anti-CdI2-type OTi2(11-20) surface, 7.4 Å thick film / DFT-PBEsol / work function 3.19 eV
trigonal Ga2NP(11-20) surface (No. 156), 5.3 Å thick film / DFT-PBEsol / mean distance to the nearest neighbour 2.002 Å / distance between the film's outermost nuclei 4.315 Å / shortest distance between two atoms 1.855 Å
monoclinic Al5As2PSb2 (No. 8) / DFT-PBEsol / density 3.754 g/cm³ / mean distance to the nearest neighbour 2.472 Å / lattice constant a 21.41 Å / lattice constant b 4.123 Å / lattice constant c 5.822 Å / β of the conventional cell 105.8 °
rhombohedral Pd3PtSr2 (No. 166) / DFT-PBEsol / density of states within about 0.4 eV of the Fermi level 0.493 states/eV per atom / energy of mixing from SrPt2 and SrPd2 in the Fd-3m structure -4.694 meV/atom
monoclinic AlGa5P6(010) surface (No. 8), 11.5 Å thick film / PET-MAD-S 1.6+D3(BJ) (machine-learned potential) / surface energy 1.03 J/m²
orthorhombic Ba2O6TaZr (No. 65), Na-for-Ba substitution (Na_Ba), 1 in every 6 substituted / DFT-r2SCAN / density of states within about 0.4 eV of the Fermi level 0.159 states/eV per atom
monoclinic GeSiTi2(010) surface (No. 12), 7.3 Å thick film / DFT-PBE / density of states within about 0.2 eV of the Fermi level 0.872 states/eV per atom
SnAsSe3, sheet / DFT-PBE / electron affinity 4.64 eV